First-principles data

trigonal Sn2Ge2S7Se [P3m1] | PET-OMat-S+D3(BJ) (machine-learned potential) | C44 8.29 GPa
rhombohedral NiMnSSe [R3m] | PET-OMat-S (machine-learned potential) | C44 39.38 GPa | highest Γ-point phonon frequency of the simulation cell 260.9 cm^-1 | Voigt-Reuss-Hill Poisson ratio ν_VRH 0.293 | polycrystalline longitudinal elastic wave velocity vl 4.678 km s⁻¹ | polycrystalline shear wave velocity 2.532 km s⁻¹ | Debye temperature from elastic constants 336.6 K
tetragonal Mn2FeCo [P4/mmm] | SevenNet-0 (machine-learned potential) | C44 147.2 GPa | Voigt-Reuss-Hill Poisson ratio ν_VRH 0.244
rock-salt zirconium nitride | PBE | C44 118.7 GPa | Voigt-Reuss-Hill Poisson ratio ν_VRH 0.251 | polycrystalline longitudinal elastic wave velocity vl 7.910 km s⁻¹ | polycrystalline shear wave velocity 4.560 km s⁻¹ | Debye temperature from elastic constants 657.6 K [experiment: C44 = 138 GPa (rock salt), Poisson's ratio = 0.25, Debye temperature = 515 K (B1, calorimetric, computed per mole of metal atoms, not per mole of all atoms, low-temperature specific heat)]